{"compound": "gaseous Si2H6", "system": "10 Pa in a N2 background of 100 Pa", "method": "unimolecular rate theory on r2SCAN-D4//PBE0-D3(BJ)", "remark": "the same calculation in ωB97M-V missed its lab check on main-group rates", "log10 of an upper bound on the total one-step unimolecular decomposition rate in s⁻¹ (100 °C)": -16.9, "log10 of an upper bound on the total one-step unimolecular decomposition rate in s⁻¹ (200 °C)": -9.9, "log10 of an upper bound on the total one-step unimolecular decomposition rate in s⁻¹ (300 °C)": -5.5, "log10 of an upper bound on the total one-step unimolecular decomposition rate in s⁻¹ (400 °C)": -2.6, "temperature at which an upper bound on the total one-step unimolecular decomposition rate reaches 0.01 s⁻¹ [°C]": 425}
{"compound": "gaseous MoI4", "system": "10 Pa in a N2 background of 100 Pa", "method": "unimolecular rate theory on r2SCAN-D4//PBE0-D3(BJ)", "remark": "the same calculation in ωB97M-V missed its lab check on main-group rates", "log10 of an upper bound on the total one-step unimolecular decomposition rate in s⁻¹ (100 °C)": -16.6, "log10 of an upper bound on the total one-step unimolecular decomposition rate in s⁻¹ (200 °C)": -10.2, "log10 of an upper bound on the total one-step unimolecular decomposition rate in s⁻¹ (300 °C)": -6.2, "log10 of an upper bound on the total one-step unimolecular decomposition rate in s⁻¹ (400 °C)": -3.5, "temperature at which an upper bound on the total one-step unimolecular decomposition rate reaches 0.01 s⁻¹ [°C]": 475}
{"compound": "gaseous CH3CH2CH3", "system": "10 Pa in a N2 background of 100 Pa", "method": "unimolecular rate theory on CCSD(T)//PBE0-D3(BJ)", "remark": "the same calculation in ωB97M-V missed its lab check on main-group rates", "log10 of an upper bound on the total one-step unimolecular decomposition rate in s⁻¹ (100 °C)": -32.0, "log10 of an upper bound on the total one-step unimolecular decomposition rate in s⁻¹ (200 °C)": -21.1, "log10 of an upper bound on the total one-step unimolecular decomposition rate in s⁻¹ (300 °C)": -14.1, "log10 of an upper bound on the total one-step unimolecular decomposition rate in s⁻¹ (400 °C)": -9.2, "temperature at which an upper bound on the total one-step unimolecular decomposition rate reaches 0.01 s⁻¹ [°C]": 655}
{"compound": "gaseous CH3CHCHN(CH3)CH3", "system": "10 Pa in a N2 background of 100 Pa", "method": "unimolecular rate theory on r2SCAN-D4//PBE0-D3(BJ)", "remark": "the same calculation in ωB97M-V missed its lab check on main-group rates; faster routes may be missing", "log10 of an upper bound on the total one-step unimolecular decomposition rate in s⁻¹ (100 °C)": -14.2, "log10 of an upper bound on the total one-step unimolecular decomposition rate in s⁻¹ (200 °C)": -7.2, "log10 of an upper bound on the total one-step unimolecular decomposition rate in s⁻¹ (300 °C)": -2.7, "log10 of an upper bound on the total one-step unimolecular decomposition rate in s⁻¹ (400 °C)": 0.5, "temperature at which an upper bound on the total one-step unimolecular decomposition rate reaches 0.01 s⁻¹ [°C]": 320}